Q: What does EAM (force field) give for AgNiTi4 [P4/mmm, no. 123] (-2% biaxial strain in the (110) plane)?
A: The energy relative to the unstrained cell is 6.156 meV/atom and the mean in-plane stress, positive in tension is -3.145 GPa.

Task: estimate the PET-OMat-S (machine-learned potential) result for Pd2Ru3Ta3 [Pmmm, no. 47] (-1.5% biaxial strain in the (100) plane).
Answer: energy relative to the unstrained cell 8.114 meV/atom and mean in-plane stress, positive in tension -5.585 GPa

Task: estimate the PET-MAD-S 1.6 (machine-learned potential) result for ScZr2Rh4Zn [R-3m] (+3% biaxial strain in the (11-20) plane, other dimensions held).
Answer: energy relative to the unstrained cell 28.58 meV/atom and mean in-plane stress, positive in tension 8.643 GPa

Task: estimate the HSE06 result for Au2Ag5 [I4/mmm, no. 139] (-2% biaxial strain in the (100) plane) (remark: doubtful).
Answer: energy relative to the unstrained cell 8.838 meV/atom

Task: estimate the HISS result for NiCo2Ta [I-4m2, no. 119] (+1.5% shear strain between [100] and [001]) (remark: doubtful).
Answer: energy relative to the unstrained cell 1.234 meV/atom and shear stress 2.045 GPa

Q: What does PBEsol give for tetragonal silver gallium sulfide (-1.6% biaxial strain in the (110) plane) (remark: doubtful: two programs disagree under PBEsol)?
A: The energy relative to the unstrained cell is 4.008 meV/atom.

Q: What does r2SCAN+rVV10 give for MgTeMoO6 [P21212, no. 18] (+1% biaxial strain in the (001) plane)?
A: The energy relative to the unstrained cell is 1.583 meV/atom and the mean in-plane stress, positive in tension is 2.254 GPa.

Task: estimate the PBEsol result for Sn2Ir2SeS [Pc, no. 7] (+2.4% biaxial strain in the (010) plane, other dimensions held).
Answer: energy relative to the unstrained cell 21.05 meV/atom and mean in-plane stress, positive in tension 6.862 GPa

Task: estimate the SevenNet-l3i5 (machine-learned potential) result for NiPtCo2 [Amm2, no. 38] (-4.5% biaxial strain in the (100) plane, other dimensions held).
Answer: energy relative to the unstrained cell 90.94 meV/atom and mean in-plane stress, positive in tension -30.45 GPa

Q: What does rev-vdW-DF2 give for AuAsS [Pca21, no. 29] (+3% biaxial strain in the (001) plane, other dimensions held) (remark: doubtful: two programs disagree under rev-vdW-DF2)?
A: The energy relative to the unstrained cell is 13.16 meV/atom.

Q: What does PBEsol give for Zr6MoWN12 [Cm] (+1% uniaxial strain along [010])?
A: The energy relative to the unstrained cell is 1.168 meV/atom and the uniaxial stress, positive in tension is 3.217 GPa.

Q: What does PBEsol give for Ba2TlPCl2 [P-6m2] (+4.5% biaxial strain in the (0001) plane)?
A: The energy relative to the unstrained cell is 22.91 meV/atom and the mean in-plane stress, positive in tension is 2.439 GPa.